Computed values

1. Tl₃IBr₂ [P3̄m1]: r2SCAN shifted to the HSE06 gap with spin–orbit coupling calculated optical absorption onset relative to E_g 0.06 eV, direct absorption onset at α = 10 μm⁻¹ 3.14 eV, α_direct at λ = 589 nm 0.00 per μm, ideal solar cell efficiency for a 0.5 μm thick absorber with direct absorption only 14.5 %